Calculated properties

thermal ALD of CuAl2 on Al/Cu-terminated θ-CuAl2(101) from Cu(P(CH3)3)Cp, then AlCl3, then H2, doses: 10 Pa for 2 s then 100 Pa for 10 s then 100 Pa for 10 s, with 5 s purges; a mean-field microkinetic model on r²SCAN+rVV10//rev-vdW-DF2 (worse than guessing on published processes) (remark: this model missed its lab check; the precursor already loosens a ligand as it lands; the model has no sink for the precursor's carbon, so any that stays limits growth; saturation is unsure, as dense layers rebuild the surface; self-limited growth, off the film's composition, with solid C favoured); net areal density of Al atoms added per cycle at 200 °C: 0.00 atoms/nm²; net areal density of Cu atoms added per cycle at 200 °C: 4.5 atoms/nm²
clean m-ZrO2(-111), surface O atom (bonded to 2 Zr, and to Hf of the adsorbate; 0.1 Å above the adsorbate-free surface's top heavy atom) beside the adsorbed product of the step Hf(NMe2)3* → Hf(NMe2)2* + NMe2* (earlier: Hf(NMe2)4 dissociates at its bond to NMe2), coverage 0.75 × 10¹⁴ cm⁻²; HSE06 ΔSCF on r²SCAN+rVV10 geometries (remark: its lab check passed, but had no case like this; the product may have lower forms); O 1s BE (vs. E_vac of the adsorbate-free surface, one-point calibration to experiment): 535.22 eV; O 1s binding energy shift relative to the substrate peak: 0.04 eV